DFT results

* In_4 cluster on the bare buckled-dimer Ge(100) surface in its p(2×2) cell, lowest flat-lying form: r2SCAN+rVV10 min. d(In–In), intracluster 2.95 Å, shortest bond length to surface Ge 2.75 Å, sum of the Bader charges of the cluster atoms 1.34 e, total Hirshfeld spin moment of the cluster 0.0 Bohr magnetons, metal–support adhesion energy of the whole cluster, with the free cluster held in its adsorbed shape (positive if bound) 7.72 eV